Simulation summary

compound	symmetry	case	method	remark	¹¹B Fermi contact term A_iso [MHz]	dipolar hyperfine coupling T of ¹¹B (A∥ = a_iso + 2T) [MHz]
BN	F-43m	O on N's site, charge 0, spin 1/2, about Td symmetry, nucleus: B with 4 N at 1.56 to 1.57 Å, 2.56 Å from the atom with the most spin, mean of 12 alike	r2SCAN on HSE06 geometries	this charge is never the stable one; may not be the lowest state of this charge; not fully relaxed; the cell is far too small for this state; in a test radical the isotropic part was over 25% off the all-electron value	1.59	0.66